First-principles data

Within r2SCAN meta-GGA, ZnZr(SO₄)₃ (space group R3c, #161) is found to have a field gradient Vzz (Zn) of 0.32 ×10²¹ V/m², a field gradient's asymmetry (Zn) of 0.00, a quadrupole coupling size (Zn) of 0.938 MHz, a highest NQR line (Zn) of 0.282 MHz, a field gradient Vzz (Zr) of 1.48 ×10²¹ V/m² and a field gradient's asymmetry (Zr) of 0.00. Within r2SCAN meta-GGA, ScCuAg (space group P4/mmm, #123) is found to have a mean Bader basin volume (Sc) of 11.0 Å³, a mean Bader basin volume (Cu) of 17.5 Å³ and a mean Bader basin volume (Ag) of 21.7 Å³. Within r²SCAN+rVV10, Sn-119 Mossbauer data on RbBeSnBr₅ (space group C2/c, #15) is found to have an isomer shift against CaSnO3 or SnO2 (Sn) of 4.23 mm/s, a quadrupole splitting (Sn) of 0.92 mm/s, a field gradient Vzz (Sn) of -10.9 ×10²¹ V/m² and a field gradient's asymmetry (Sn) of 0.28. Rb₂F₁₃ (space group P1̄, #2) was studied in r2SCAN meta-GGA, where its mean electron mass equals 13.00 electron masses. SnBi3 (space group Pmmn) was studied in r²SCAN+rVV10, where its resistivity times mean free path along worst axis equals 28.1 ×10⁻¹⁶ Ω m². Within r2SCAN meta-GGA, In₂Nb₃Cl₉ (space group C2/m, #12) is found to have a volume of 26.2 Å³ per atom. Within r²SCAN+rVV10 shifted to the HSE06 gap, CsCuIrBr₆ (space group C2, #5) is found to have a refractive index at long wavelengths of 2.11, an electronic permittivity of 4.47, a refractive index at 589 nm of 2.03, a birefringence at long wavelengths of 0.287, a birefringence at 589 nm of 0.192 and an onset of direct absorption at 1 per μm of 1.47 eV. Within r2SCAN meta-GGA, Ni₄AuGa (space group C2/m, #12) is found to have an electrons per atom (filled shells, Ga 4p) of 2.6 and a band centre from the Fermi level (filled shells, Ga 4p) of -4.44 eV. Within r2SCAN meta-GGA, AcAlIrO₆ (space group P312, #149) is found to have an electron mass (in the ab plane) of 6.1 m_e and an electron mass (along c) of 4.8 m_e. CaCu₃Ga₂Nb₂O₁₂ (space group Pn3̄, #201) was studied in HSE06 hybrid DFT, where its sizes of the largest moments within atomic spheres (Cu) equals 0.74 μB. Within r2SCAN meta-GGA, L21 Co₂CrAl (remark: metallic, and in good metals electrons carry most of the heat) is found to have an electronic thermal conductivity by Wiedemann Franz at 300 K (PBEsol) of 6.1 W/(m K), a bulk over shear modulus of 1.86, a longitudinal sound speed of 7.18 km/s, a transverse sound speed of 4.02 km/s, a mean sound speed of 4.47 km/s, a Debye temperature of 592 K and a minimum lattice thermal conductivity of 1.7 W/(m K). Hf₅VN₆ (space group C2/m, #12) was studied in r2SCAN meta-GGA, where its net moment equals 0.00 μB per atom. Pb₈Zn(BO₃)₆ (space group R3̄, #148) was studied in r2SCAN meta-GGA, where its energy above hull equals 6 meV/atom, its cohesive energy equals 5.33 eV/atom, its density equals 7.11 g/cm³ and its formation energy with spin-orbit coupling equals -1.855 eV/atom. TlSnBr₂F (space group P2₁/m, #11) was studied in r²SCAN+rVV10, where its mean electron mass equals 0.42 electron masses. rutile MnO₂ was studied in r²SCAN+U, where its electron mass (in the ab plane) equals 0.29 m_e and its electron mass (along c) equals 1.7 m_e. MgAu₂Zn (space group I4̄m2, #119) was studied in r2SCAN meta-GGA, where its wavelength (dip in reflectance) equals 460 nm and its reflectance (dip in reflectance) equals 66 %. Within HSE06 hybrid DFT, Cs₂MnCl₄F₂ (space group I4/mmm, #139) is found to have a calculated band gap of 2.15 eV. Within HSE06 hybrid DFT, AgTiF₆ (space group C2/m, #12) is found to have a calculated band gap of 3.11 eV. Within r2SCAN meta-GGA, CoFeAlS₄ (space group P4₁22, #91) is found to have a gap slope with pressure of -9.0 meV/GPa, a calculated gap slope with log volume of 0.90 eV, a calculated least direct gap slope with log volume of 0.85 eV, a log moment slope with log volume of 0.28 and a hydrostatic bulk modulus of 99.9 GPa. Mg₂Ge (space group P6̄2m, #189) was studied in r2SCAN meta-GGA, where its unscreened plasma energy of free electrons equals 3.19 eV, its least unscreened plasma energy over polarisations equals 2.40 eV, its lowest plasmon equals 13.97 eV, its sunlight absorbed by an opaque piece equals 47 %, its daylight through a 10 nm film equals 12 % and its width of hyperbolic range equals 0.16 eV. Within r2SCAN meta-GGA, Mn₂Pt₅Zn (space group Pbam, #55) is found to have a log moment slope with log volume of 0.27 and a hydrostatic bulk modulus of 207 GPa. Ba4AgIn2 (space group I4/mmm) was studied in r2SCAN meta-GGA, where its field gradient Vzz (In) equals -8.91 ×10²¹ V/m², its field gradient's asymmetry (In) equals 0.88, its quadrupole coupling size (In) equals 166 MHz and its highest NQR line (In) equals 25.9 MHz. TiRuPtCu (space group Pmmm, #47) was studied in r2SCAN meta-GGA, where its volume equals 13.8 Å³ per atom. Within r²SCAN+U shifted to the HSE06 gap, ZnMn₁₁O₁₆ (space group C222, #21) is found to have a refractive index at long wavelengths of 2.15, an electronic permittivity of 4.63, a refractive index at 589 nm of 2.26, a birefringence at long wavelengths of 0.313, a birefringence at 589 nm of 0.347 and a Abbe number of 12.